First-principles data

Ba2ZrH8 (Pnma)
functional: r²SCAN
electron density of states mass: 3.3 m_e
effective density of conduction states at 300 K: 1.5e+20 per cm³
distance to the next conduction band: 0.00 eV
hole mass: 2.5 m_e
hole density of states mass: 5.2 m_e
effective density of valence states at 300 K: 3e+20 per cm³

Cr3Sb(PO4)4 (Pm)
functional: r²SCAN+U
electron density of states mass: 5.7 m_e
effective density of conduction states at 300 K: 3.4e+20 per cm³
distance to the next conduction band of its spin: 0.07 eV
distance to the conduction bottom of the other spin: 1.37 eV
hole mass: 4.0 m_e
hole density of states mass: 3.1 m_e

Cs2LiGaAs2 (Ibam)
functional: r²SCAN+rVV10
electron density of states mass: 1.5 m_e
effective density of conduction states at 300 K: 4.7e+19 per cm³
distance to the next conduction band: 0.06 eV
hole mass: 0.97 m_e
hole density of states mass: 1.5 m_e
effective density of valence states at 300 K: 4.7e+19 per cm³

Ni3OF5 (P1)
functional: r²SCAN+U
electron density of states mass: 26 m_e
effective density of conduction states at 300 K: 3.4e+21 per cm³
distance to the next conduction band of its spin: 0.06 eV
hole mass: 10 m_e
hole density of states mass: 8.5 m_e
effective density of valence states at 300 K: 6.3e+20 per cm³

KMnTiCl6 (C2/c)
functional: r²SCAN+U+rVV10
electron density of states mass: 9.8 m_e
effective density of conduction states at 300 K: 7.7e+20 per cm³
distance to the next conduction band of its spin: 0.00 eV
distance to the conduction bottom of the other spin: 0.67 eV
hole mass: 7.1 m_e
hole density of states mass: 6.8 m_e

Na2LiAcBr6 (R3)
functional: r²SCAN+rVV10
electron density of states mass: 0.46 m_e
effective density of conduction states at 300 K: 7.8e+18 per cm³
distance to the next conduction band: 0.45 eV
hole mass: 6.4 m_e
hole density of states mass: 9.3 m_e
effective density of valence states at 300 K: 7.1e+20 per cm³

ordered CaSn0.5Ge0.5N2 (Pmn2_1)
functional: r²SCAN
electron density of states mass: 0.23 m_e
effective density of conduction states at 300 K: 2.8e+18 per cm³
distance to the next conduction band: 1.97 eV
hole mass: 3.4 m_e
hole density of states mass: 6.4 m_e
effective density of valence states at 300 K: 4.1e+20 per cm³

Y3CuGeS7 (P63)
functional: r²SCAN
electron density of states mass: 1.3 m_e
effective density of conduction states at 300 K: 3.7e+19 per cm³
distance to the next conduction band: 0.37 eV
hole mass: 1.3 m_e
hole density of states mass: 2.1 m_e
effective density of valence states at 300 K: 7.7e+19 per cm³

Cs3TlCa2Br9 (P-3m1)
functional: r²SCAN+rVV10
electron density of states mass: 3.3 m_e
effective density of conduction states at 300 K: 1.5e+20 per cm³
distance to the next conduction band of its spin: 3.80 eV
hole mass: 5.4 m_e
hole density of states mass: 6.3 m_e
effective density of valence states at 300 K: 4e+20 per cm³

Cs2Mg2BiSb (P4mm)
functional: r²SCAN+rVV10
electron density of states mass: 0.39 m_e
effective density of conduction states at 300 K: 6e+18 per cm³
distance to the next conduction band: 0.38 eV
hole mass: 0.56 m_e
hole density of states mass: 1.5 m_e
effective density of valence states at 300 K: 4.7e+19 per cm³

Rb2LuScS4 (P-3m1)
functional: r²SCAN+rVV10
electron density of states mass: 2.1 m_e
effective density of conduction states at 300 K: 7.6e+19 per cm³
distance to the next conduction band: 0.44 eV
hole mass: 0.91 m_e
hole density of states mass: 2.3 m_e
effective density of valence states at 300 K: 8.9e+19 per cm³

K2NaAsCl6 (R-3)
functional: r²SCAN+rVV10
electron density of states mass: 2.0 m_e
effective density of conduction states at 300 K: 6.8e+19 per cm³
distance to the next conduction band: 0.44 eV
hole mass: 4.2 m_e
hole density of states mass: 9.5 m_e
effective density of valence states at 300 K: 7.3e+20 per cm³